DFT results

We ran HSE06 on a tin-on-bismuth substitution (Sn_Bi) in Ca2AgBiS4 (space group Fmm2) (remark: further charges may be stable) and found that its (-/+) CTL above the VBM is 0.63 eV and its (-/+) CTL below the CBM is 0.67 eV.

We ran r2SCAN with HSE06 band edges on hydrogen at an interstitial site (H_i) in magnesium tantalate (space group Pbcn) and found that its (0/+) CTL above the VBM is 4.59 eV and its (0/+) CTL below the CBM is 1.17 eV.

We ran DD-RSH-CAM on Sb on Te's site in rock-salt BaTe (space group Fm-3m) and found that its (+/3+) CTL above the VBM is 0.43 eV, its (+/3+) CTL below the CBM is 2.33 eV, its (0/+) CTL above the VBM is 0.47 eV, its (0/+) CTL below the CBM is 2.29 eV, its (-/0) CTL above the VBM is 1.14 eV and its (-/0) CTL below the CBM is 1.61 eV.

We ran HSE06 on a fluorine-on-selenium substitution (F_Se) in LaCuSe2 (space group P2_1/c) (4e Wyckoff site, (x, y, z) = (0.09, 0.72, 0.5)) and found that its (0/+) CTL above the VBM is 1.71 eV and its (0/+) CTL below the CBM is 0.02 eV.

We ran HSE06 on an aluminum-on-hafnium substitution (Al_Hf) in ferroelectric orthorhombic hafnium oxide and found that its (-/+) CTL above the VBM is 1.26 eV and its (-/+) CTL below the CBM is 4.83 eV.

We ran DD-RSH-CAM on hydrogen at an interstitial site (H_i) in chalcopyrite InAlAs2 and found that its (-/+) CTL above the VBM is 1.15 eV and its (-/+) CTL below the CBM is 0.64 eV.

We ran HSE06 on hydrogen at an interstitial site (H_i) in strontium gallium tantalate (space group I4/m) (remark: further charges may be stable) and found that its (-/+) CTL above the VBM is 4.04 eV and its (-/+) CTL below the CBM is 1.62 eV.

We ran HSE06 on O vacancy in K3Cd2SbO6 (space group C2/m) (site 4i at 0.27 0 0.69) (remark: further charges may be stable) and found that its (+/2+) CTL above the VBM is 2.04 eV, its (+/2+) CTL below the CBM is 1.28 eV, its (0/+) CTL above the VBM is 2.26 eV and its (0/+) CTL below the CBM is 1.07 eV.